{"formula": "amorphous In-Ga-Zn-O (In:Ga:Zn = 1:3:2)", "case": "Ga atom (bonded to 5 O; to 6 O without the defect; 3.85 Å from the defect) at interstitial H (charge -1; as a hydroxyl; nearest metals Zn at 2.4 Å, In at 2.7 Å, Ga at 2.7 Å, Zn at 2.7 Å and In at 2.8 Å)", "xc": "r2SCAN", "remark": "not checked against measurements; a learned potential made the glass; metals trap two of the electrons, and in HSE06 such forms are almost never as stable as charge +1; includes a lasting rearrangement of the glass; without the cell's charged background, about 0.2 eV higher per unit of positive charge; with the core hole its sign may differ", "initial-state Ga 1s binding-energy shift (relative to its element's mean in the defect-free film) [eV]": -0.34, "initial-state Ga 1s binding-energy shift (relative to the same atom without the defect) [eV]": 0.11}
{"formula": "reduced-density amorphous InGaZnO₄ (ρ = 5.24 g cm⁻³)", "case": "Ga atom (neighbours O at 1.84, 1.89, 1.97 and 2.15 Å; H at 1.65 Å; nearest metal In at 3.03 Å; 1.65 Å from the defect) at an O vacancy holding one H (charge -1; as H on metal; the missing O was bonded to 1 In, 1 Ga and 1 Zn; nearest metals Ga at 1.7 Å, Zn at 1.9 Å, Zn at 2.9 Å, In at 3.2 Å and In at 3.6 Å)", "xc": "r2SCAN", "remark": "not checked against measurements; a learned potential made the glass; it may ionize in a larger cell; metals trap two of the electrons, and in HSE06 such forms are almost never as stable as charge +1; without the cell's charged background, about 0.2 eV higher per unit of positive charge; with the core hole its sign may differ", "initial-state Ga 1s binding-energy shift (relative to its element's mean in the defect-free film) [eV]": 0.12, "initial-state Ga 1s binding-energy shift (relative to the same atom without the defect) [eV]": 0.36}
{"formula": "Ga₂O₃ (amorphous)", "case": "Ga atom (bonded to 5 O; to 6 O without the defect; 3.34 Å from the defect) at interstitial H (charge +1; as a hydroxyl; nearest metals Ga at 2.4 Å, Ga at 2.5 Å, Ga at 2.8 Å, Ga at 3.3 Å and Ga at 3.3 Å)", "xc": "r2SCAN", "remark": "not checked against measurements; a learned potential made the glass; includes a lasting rearrangement of the glass; without the cell's charged background, about 0.2 eV higher per unit of positive charge; with the core hole its sign may differ", "initial-state Ga 1s binding-energy shift (relative to its element's mean in the defect-free film) [eV]": -0.11, "initial-state Ga 1s binding-energy shift (relative to the same atom without the defect) [eV]": 0.35}
{"formula": "amorphous In-Ga-Zn-O (In:Ga:Zn = 1:2:1)", "case": "Ga atom (with a share of the trapped electrons; neighbours O at 1.90, 1.90 and 1.91 Å; nearest metal In at 2.68 Å; 1.75 Å from the defect) at an O vacancy holding one H (charge -1; as H on metal; the missing O was bonded to 1 In and 2 Ga; nearest metals In at 1.6 Å, Ga at 1.7 Å, Ga at 2.0 Å, Zn at 3.4 Å and In at 3.8 Å)", "xc": "r2SCAN", "remark": "not checked against measurements; a learned potential made the glass; metals trap two of the electrons, and in HSE06 such forms are almost never as stable as charge +1; without the cell's charged background, about 0.2 eV higher per unit of positive charge; with the core hole its sign may differ", "initial-state Ga 1s binding-energy shift (relative to its element's mean in the defect-free film) [eV]": 0.08, "initial-state Ga 1s binding-energy shift (relative to the same atom without the defect) [eV]": -0.03}
{"formula": "a-In-Ga-O (cation ratio In:Ga = 1:5)", "case": "Ga atom (bonded to 4 O; 3.81 Å from the defect) at interstitial H (charge -1; as a hydroxyl; nearest metals Ga at 2.6 Å, Ga at 2.6 Å, In at 2.8 Å, Ga at 3.1 Å and Ga at 3.1 Å)", "xc": "r2SCAN", "remark": "not checked against measurements; a learned potential made the glass; metals trap two of the electrons, and in HSE06 such forms are almost never as stable as charge +1; without the cell's charged background, about 0.2 eV higher per unit of positive charge; with the core hole its sign may differ", "initial-state Ga 1s binding-energy shift (relative to its element's mean in the defect-free film) [eV]": 0.19, "initial-state Ga 1s binding-energy shift (relative to the same atom without the defect) [eV]": 0.11}
{"formula": "amorphous In-Ga-Zn oxide (In:Ga:Zn = 2:1:1)", "case": "Ga atom (with a share of the trapped electrons; neighbours O at 1.85, 1.85 and 1.97 Å; nearest metal In at 2.77 Å; 5.24 Å from the defect) at interstitial H (charge -1; as a hydroxyl; nearest metals Ga at 2.4 Å, Zn at 2.6 Å, Ga at 2.6 Å, Ga at 2.6 Å and In at 2.9 Å)", "xc": "r2SCAN", "remark": "not checked against measurements; a learned potential made the glass; the structure isn't a minimum in HSE06; metals trap two of the electrons, and in HSE06 such forms are almost never as stable as charge +1; includes a lasting rearrangement of the glass; without the cell's charged background, about 0.2 eV higher per unit of positive charge; with the core hole its sign may differ", "initial-state Ga 1s binding-energy shift (relative to its element's mean in the defect-free film) [eV]": 0.34, "initial-state Ga 1s binding-energy shift (relative to the same atom without the defect) [eV]": 0.49}